Calculated properties

r2SCAN+SOC run on Ti₄CuGa₅ (space group P4/m), (110) face, 13.1 Å film finished: electron work function = 3.60 eV
r2SCAN+D3(BJ) run on HfTi2Te2Se4 (space group C2/c) finished: mass density = 6.242 g/cc, average nearest-neighbor distance ⟨dNN⟩ = 2.618 Å, lattice constant a = 6.392 Å, b-axis length = 11.04 Å, lattice constant c = 12.74 Å, conventional-cell β = 90.74 degrees
DFT-r2SCAN run on Nb₃GaC₂ (space group P6₃/mmc), niobium-site scandium (3-fold site), 1 in 24 finished: ΔE_sub = -0.45 eV
DFT-HSE06 run on HfNb2AlC2 (space group P63/mmc) finished: ΔEf = -0.80 eV atom⁻¹
DFT-PBEsol run on ScNiSn, (100) film, about 10 Å thick finished: mean density of states in a window of roughly ±0.2 eV centred on EF = 0.617 states/eV per atom
DFT-r2SCAN run on K₄AgAu₃C₈ (space group Fmmm) finished: mixing energy relative to KAgC₂ and KAuC₂ in the P42/mmc structure = -0.474 meV atom⁻¹
HISS run on Ag₈CuIn₅ (space group P3m1), silver-site platinum (site 2 of 8), 4.17% Pt (remark: doubtful: the cells may differ in a second way, such as a distortion that only some of them made, so their differences needn't come from the stated change) finished: mean density of states in a window of roughly ±0.4 eV centred on EF = 0.251 states/eV per atom
DFT-r2SCAN run on Hf₉Zr₁₃Ta₂N₂₄ (space group P31m), close pair finished: mean density of states in a window of roughly ±0.4 eV centred on EF = 0.259 states/eV per atom
BEEF-vdW run on Rh₅Pt₂ (space group I4/mmm) (remark: doubtful: it includes the strain energy of another functional's geometry) finished: ΔEf = 0.01 eV atom⁻¹
optB88-vdW run on PtSnSe (space group Pca2₁) finished: average electron effective mass = 0.16 m_e
DFT-PBEsol run on fcc iridium (space group Fm3̄m), tantalum on a lattice site, 1 in 27 finished: mean density of states in a window of roughly ±0.4 eV centred on EF = 0.858 states/eV per atom
DFT (LDA) run on AgCu₄Sn (space group F4̄3m), neutral copper monovacancy, 24-atom cell finished: mean density of states in a window of roughly ±0.4 eV centred on EF = 0.383 states/eV per atom
DFT-HSE06 run on ScMnFe₄ (space group F4̄3m) finished: mean density of states in a window of roughly ±0.4 eV centred on EF = 0.608 states/eV per atom, spin polarization near the Fermi level = -52.95 %, highest spin moment of any atom = 4.180 μB
LDA+SOC run on Mo2C (space group Pbcn) finished: mean density of states in a window of roughly ±0.4 eV centred on EF = 0.587 states/eV per atom
DFT-PBEsol run on Ag₂FeGeSe₄ (space group Pmn2₁), neutral selenium monovacancy (site 3 of 3), 32-atom cell (remark: doubtful) finished: cell spin magnetic moment = 0.447 μB, highest spin moment of any atom = 3.142 μB
MACE-MPA-0 (machine-learned potential) run on CsRbCdHgSb2 (space group P3m1), In substituting for Hg, 1 in 4 finished: ΔE_sub = 0.38 eV
DFT-r2SCAN run on In₆PAs₂Sb₃ (space group P3m1) finished: lattice constant a = 4.456 Å, lattice constant c = 21.86 Å
r2SCAN+SOC run on HfAg (space group P4/nmm), (001) face, 19.6 Å film finished: mean density of states in a window of roughly ±0.2 eV centred on EF = 0.738 states/eV per atom
DFT-HSE06 run on Cu₂GeSSe₂ (space group Cmc2₁), (100) face, 11.5 Å film finished: E_vac − E_VBM = 5.48 eV
MACE-MPA-0 (machine-learned potential) run on Hf₄AgAu₃Cu₁₆ (space group P4̄3m) finished: GH = 63.75 GPa, VRH Young's modulus = 167.0 GPa, ω_max(Γ) of the simulation cell = 299.9 cm^-1, mixing energy relative to HfAuCu₄ and HfAgCu₄ in the F4̄3m structure = -1.061 meV atom⁻¹, VRH Poisson's ratio = 0.310, aggregate compressional wave velocity VP = 4.387 km s⁻¹
MS-B86bl run on Nb₂Al (space group I4/mcm) finished: mean density of states in a window of roughly ±0.4 eV centred on EF = 0.706 states/eV per atom
SevenNet-l3i5 (machine-learned potential) run on Mo₃PdSe₈ (space group R3̄) finished: GH = 33.32 GPa, VRH Young's modulus = 91.28 GPa, ω_max(Γ) of the simulation cell = 211.9 cm^-1, mixing energy relative to PdSe₂ and MoSe₂ in the Pa3̄ structure = -19.41 meV atom⁻¹, VRH Poisson's ratio = 0.370, aggregate compressional wave velocity VP = 4.790 km s⁻¹
DFT-r2SCAN run on uranium oxide telluride (UOTe) (space group P4/nmm), oxygen-site nitrogen, 1 in 8 finished: cell spin magnetic moment = 15.12 μB, highest spin moment of any atom = 2.076 μB
DFT-r2SCAN run on SrRh2Bi2 (space group P21/m), (010) surface, 9.5 Å film finished: average nearest-neighbor distance ⟨dNN⟩ = 2.750 Å, vertical distance between the film's topmost and bottommost nuclei = 7.669 Å, min. internuclear distance = 2.604 Å